formula	space group	system	theory	remark	result
Cr₂TaNbO₈	No. 44	-	DFT-PBE	doubtful: it includes the strain energy of another functional's geometry	excess enthalpy over a mechanical mixture of I41md CrTaO₄ and I41md CrNbO₄ 0.264 meV per atom
ZrHfO₄	No. 59	(010) surface plane, d_slab = 7.1 Å	HSE06@PBE	-	E_vac − E_VBM 7.07 eV